Simulation summary

NiCu4 [C2/m] (biaxially strained by +1% in the (100) plane) was studied in r2SCAN, where its calculated band gap equals 0.00 eV. Experiment gives unstrained Cu0.8Ni0.2 (alloy) a band gap of 0 eV (metallic, no gap).